{"compound": "Ta2HfNbCo6Ga2", "space_group": "P3m1", "method": "AM05", "mean density of states in a window of roughly ±0.4 eV centred on E_F [states/eV per atom]": 1.171, "mixing energy relative to TaNbCo3Ga and TaHfCo3Ga in the P-6m2 structure [meV atom⁻¹]": 2.169}
{"compound": "Mo2Se3Te", "system": "sheet", "method": "r²SCAN", "orientationally averaged effective hole mass (harmonic average) [mₑ]": 0.636}
{"compound": "NaFeAs (100)", "space_group": "P4/nmm", "system": "5.8 Å film", "method": "DFT-LDA", "remark": "doubtful", "mean density of states in a window of roughly ±0.2 eV centred on E_F [states/eV per atom]": 1.161}
{"compound": "CaMg (11-20)", "space_group": "R-3m", "system": "7.4 Å film", "method": "GGA-PBE", "average nearest-neighbor distance [Å]": 3.329, "geometric slab thickness excluding atomic radii [Å]": 5.788, "smallest interatomic separation [Å]": 3.262}
{"compound": "rutile HfO2 (001)", "space_group": "P4_2/mnm", "system": "4.9 Å film", "experiment": "bulk HfO2 (phase not stated): smallest direct gap = 5.9 eV", "method": "HSE06@PBE", "computed lowest direct bandgap [eV]": 4.125}
{"compound": "Hf2Nb3CN4", "space_group": "Cm", "method": "GGA-PBEsol", "lattice parameter a [Å]": 10.45, "lattice constant b [Å]": 3.137, "lattice constant c [Å]": 7.678, "density [g/cc]": 10.63, "average nearest-neighbor distance [Å]": 2.179, "β (conventional cell) [°]": 119.1}
{"compound": "LiBeAs (100)", "space_group": "P4/nmm", "system": "14.9 Å film", "method": "GGA-PBEsol", "electron affinity (EA) [eV]": 3.0}
{"compound": "TaNbAsP (010)", "space_group": "Imm2", "system": "6.8 Å film", "method": "GGA-PBE", "remark": "doubtful: it includes the strain energy of another functional's geometry", "surface formation energy [J m⁻²]": 2.4}